First-principles data

We ran PBEsol on Ti4W5 [P-3m1] (+2% biaxial strain in the (10-10) plane, other dimensions held) and found that its DOS near EF (about ±0.2 eV) is 1.380 states/eV per atom, its total energy per atom referenced to zero strain is 16.80 meV per atom and its mean in-plane stress σ∥ (positive = tensile) is 8.243 GPa.

When WTi2P2 [P4/mbm] is calculated with vdW-DF2, the DOS near EF (about ±0.2 eV) is 0.634 states/eV per atom.

We ran r2SCAN on MoTiN2 [P63/mmc] (under +2.25% shear between [1-100] and [0001]) and found that its DOS near EF (about ±0.2 eV) is 0.425 states/eV per atom, its total energy per atom referenced to zero strain is 3.450 meV per atom and its shear stress τ is 4.959 GPa.

We ran PBEsol on RuTl2Cl2Br4 [C2/m] (biaxial ε∥ = -1.5%, (010) plane) and found that its DOS near EF (about ±0.2 eV) is 0.535 states/eV per atom, its spin polarization near EF is -87.15 %, its largest local spin magnetic moment μ_spin is 1.272 μ_B, its total energy per atom referenced to zero strain is 1.274 meV per atom and its mean in-plane stress σ∥ (positive = tensile) is -0.456 GPa.

We ran WC on MoCo4Al5 [P4/mmm] (-3% biaxial strain in the (100) plane, other dimensions held) and found that its DOS near EF (about ±0.2 eV) is 0.574 states/eV per atom.

When ZnY2Pd3 [P4/mmm] is calculated with WC (remark: doubtful: the k-mesh, or the interpolation on it, may be too coarse), the DOS near EF (about ±0.2 eV) is 0.498 states/eV per atom.

We ran PBEsol on TaTi4C5 [I4/m] (at a pressure of 5 GPa) and found that its DOS near EF (about ±0.2 eV) is 0.222 states/eV per atom.

When HgF [F-43m] is calculated with rev-vdW-DF2, the DOS near EF (about ±0.2 eV) is 0.419 states/eV per atom, the average band velocity magnitude at EF is 5.827 10⁵ m/s and the ΔE relative to I4/mmm is 400.4 meV per atom.